DFT results

thiogallate-type CdAl2Se4 / WC (remark: doubtful: it includes the strain energy of another functional's geometry) / ΔE_f: -0.8 eV per atom
rhombohedral SrLi4P2 (R-3m) / HISS / volume: 18 Å³ per atom
triclinic MgCu2SiS2TeSe (P1) / DFT (PBEsol) (remark: doubtful) / low-frequency dielectric constant: 11
rhombohedral Hf2CSe (R-3m) / r2SCAN-L / volume: 16 Å³ per atom